Calculated properties

The reaction Ru(acac)2(CO)2 → C12H13O6Ru* + H* (by C-H scission, with the H going to the surface's N; Ru(acac)2(CO)2 = bis(acetylacetonato)dicarbonylruthenium) at a full inhibitor layer of bis(dimethylamino)dimethylsilane (bound by SiMe2(NMe2)2 → SiC4H12N* + C2H6N*; 1.1 per nm²), less one molecule per cell, on TiN (100), bare (1.78 nm² supercell) was studied in optB88-vdW//r²SCAN+rVV10 (remark: not checked against measurements), where its transition-state energy (relative to the separated reactants) equals -2.78 eV, its activation barrier (from the adsorbed state) equals 1.22 eV, its shift of the transition-state energy by the inhibitor (inhibited less uninhibited surface, each at its best site) equals -0.89 eV and its reaction energy (from the separated reactants to the adsorbed products) equals -3.02 eV. Within optB88-vdW//r²SCAN+rVV10, the reaction O-H* + Ru(tmm)(CO)3 → O-Ru(CO)3(tmm·H)* (Ru(tmm)(CO)3 = tricarbonyl(trimethylenemethane)ruthenium) on Si(100)-(2×1), with one OH and one H on each dimer, and every OH on the same side of the row (1.18 nm² cell) (remark: r2SCAN+rVV10 missed its lab check on barriers) is found to have an activation barrier (from the adsorbed state) of 0.95 eV and a transition-state energy (relative to the separated reactants) of 0.27 eV. Within transition-state theory on optB88-vdW//r²SCAN+rVV10, the reaction C6H11O* + H2 → C6H12O + H* at a full inhibitor layer of 3-hexyne (bound by hexyne + H* → C6H11*; 2.8 per nm²) on native cobalt oxide, modelled as wurtzite CoO(0001) with 5.7 bridging OH/nm² (1.40 nm² periodic slab, gas held at 10 Pa) (remark: r2SCAN+rVV10 missed its lab check on layers' densities and losses; this method nearly closes the oxide's gap) is found to have a Arrhenius activation energy of the reaction from the adsorbed state (250 °C) of 1.00 eV, a log10 of the rate constant of the reaction from the adsorbed state in s⁻¹ (250 °C) of -1.2, a log10 of the reverse rate constant in s⁻¹ (250 °C) of 13.0, a Arrhenius activation energy of desorption of the gaseous product (250 °C) of 0.88 eV, a log10 of the rate constant of desorption of the gaseous product in s⁻¹ (250 °C) of 11.0 and a log10 of the reaction probability per collision (250 °C) of -14.3. The reaction [C6H5N]H* + Zr(NMe2)4 → [C6H5N]Zr(NMe2)3* + HNMe2 (Zr(NMe2)4 = tetrakis(dimethylamido)zirconium) at a full inhibitor layer of aniline (bound by aniline → C6H6N* + ½ H2; 2.7 per nm²) on pristine W(110) (1.48 nm² supercell) was studied in r²SCAN+rVV10, where its reacting H-N distance at the transition state (shorter of two) equals 1.25 Å, its reacting H-N distance at the transition state (longer of two) equals 1.41 Å, its reacting Zr-N distance at the transition state (shorter of two) equals 2.38 Å and its reacting Zr-N distance at the transition state (longer of two) equals 2.39 Å. Within transition-state theory on optB88-vdW//r²SCAN+rVV10, the reaction [C4H4N]* + Hf(NMe2)4 → NMe2* + [C4H4N]Hf(NMe2)3 (Hf(NMe2)4 = tetrakis(dimethylamido)hafnium) at a full inhibitor layer of pyrrole (bound by pyrrole + OH* → C4H4N* + H2O; 3.3 per nm²), less one molecule per cell, on amorphous HfO2 with 6.7 OH per nm² (1.19 nm² cell, gas at 10 Pa) (remark: not checked against measurements; from a constrained structure, not a true saddle; one patch of a glass that a learned potential made; the products lie above the transition state; with estimated vibrations) is found to have a log10 of the net rate per site in s⁻¹, ignoring competing reactions (150 °C) of -0.1, a log10 of the net rate per site in s⁻¹, ignoring competing reactions (250 °C) of -0.8 and a log10 of the net rate per site in s⁻¹, ignoring competing reactions (350 °C) of -1.6. Within transition-state theory on rev-vdW-DF2//r²SCAN+rVV10, the reaction MoO2Cl2 → MoOCl2* + O* at a full inhibitor layer of butylphosphonic acid (bound by BuPO3H2 → PC4H10O3* + ½ H2; 5.7 per nm²) on pristine Ru(0001) (1.57 nm² periodic slab, gas held at 10 Pa) (remark: not checked against measurements; a higher saddle may lie on the way; an inhibitor lifts off the surface, over an unknown barrier; from a constrained structure, not a true saddle; includes a rearrangement of the surface; other bonds change too; the adsorbed precursor is ionized, so this holds only at about one per cell; the inhibitors move aside, over an unknown barrier; the product can fall back, so it assumes a further step that takes 1 s; the reference layer relaxed to a lower form; the top may be a constrained point on the way into the layer; with estimated vibrations) is found to have a log10 of the net rate per site in s⁻¹, ignoring competing reactions (250 °C) of -12.8. The reaction O-H* + Ru(tmm)(CO)3 → O-Ru(CO)3(tmm·H)* (Ru(tmm)(CO)3 = tricarbonyl(trimethylenemethane)ruthenium) at a full inhibitor layer of pyridine (bound by pyridine → C5H4N* + H*; 2.0 per nm²), less one molecule per cell, on amorphous MoO₃ slab with a surface OH density of 4.1 per nm², modeling the native oxide on molybdenum (1.46 nm² periodic slab, gas held at 10 Pa) was studied in transition-state theory on r²SCAN+rVV10 (remark: not checked against measurements; a structure isn't fully relaxed; from a constrained structure, not a true saddle; one patch of a glass that a learned potential made; the product can fall back, so it assumes a further step that takes 1 s; with estimated vibrations), where its log10 of the net rate per site in s⁻¹, ignoring competing reactions (150 °C) equals -2.8, its log10 of the net rate per site in s⁻¹, ignoring competing reactions (250 °C) equals -4.9 and its log10 of the net rate per site in s⁻¹, ignoring competing reactions (350 °C) equals -6.2. Within rev-vdW-DF2//r²SCAN+rVV10, tricarbonyl(trimethylenemethane)ruthenium adsorbed on a full inhibitor layer of aniline (bound by aniline → C6H6N* + ½ H2; 3.9 per nm²) on (2×1)-O/Mo(110) with 1/2 ML of O at 3-fold sites (1.82 nm² supercell) (remark: not checked against measurements) is found to have a molecular adsorption energy (negative if bound) of -0.37 eV. Within transition-state theory on r²SCAN+rVV10, the reaction Ru(tmm)(CO)3 → Ru(tmm)(CO)2* + CO* (Ru(tmm)(CO)3 = tricarbonyl(trimethylenemethane)ruthenium) at a full inhibitor layer of hexanethiol (bound by HexSH → C6H13S* + ½ H2; 6.1 per nm²), less one molecule per cell, on bare Cu(111) (1.48 nm² cell, gas at 10 Pa) (remark: not checked against measurements; an unconfirmed saddle; the inhibitors move aside, over an unknown barrier; with estimated vibrations) is found to have a log10 of the prefactor of the reaction from the adsorbed state in s⁻¹ (250 °C) of 12.6 and a log10 of the rate constant of the reaction from the adsorbed state in s⁻¹ (250 °C) of -11.4. The reaction [C6H5O]* + Ru(EtCp)2 → EtCp* + [C6H5O]Ru(EtCp) (Ru(EtCp)2 = bis(ethylcyclopentadienyl)ruthenium) at a full inhibitor layer of phenol (bound by phenol + OH* → C6H5O* + H2O; 4.1 per nm²), less one molecule per cell, on amorphous SiO₂ with 4.1×10¹⁴ OH/cm² (1.45 nm² supercell) was studied in optB88-vdW//r²SCAN+rVV10 (remark: not checked against measurements; from a constrained structure, not a true saddle; one patch of a glass that a learned potential made; the slab has a lower form), where its transition-state energy (relative to the separated reactants) equals 3.36 eV and its activation barrier (from the adsorbed state) equals 4.50 eV. Within r²SCAN+rVV10, an inhibitor layer of 3-hexyne (bound by hexyne → C6H9* + ½ H2) on bare cubic-phase TaN(100) with a distortion (1.54 nm² slab cell, inhibitor loading 0.6 molecules/nm²) (remark: its electronic state is in doubt) is found to have a mean length of the C-Ta bonds to the surface of 2.12 Å, a mean Bader charge of a molecule's largest adsorbed fragment of -1.15 e and a change in the cell's dipole moment from the uninhibited surface (positive if its positive end points outward) of -0.02 e Å. H2O adsorbed on a full inhibitor layer of acetylacetone (enol) (bound by Hacac + OH* → C5H7O2* + H2O; 3.6 per nm²) on amorphous Al₂O₃ with 7.2×10¹⁴ OH/cm² (1.11 nm² periodic slab, gas held at 10 Pa) was studied in transition-state theory on r²SCAN+rVV10 (remark: this method missed its lab check on layers' densities and losses; one patch of a glass that a learned potential made; the slab has a lower form), where its log10 of the equilibrium fractional coverage by the intact molecule, ignoring reactions (250 °C) equals -3.9.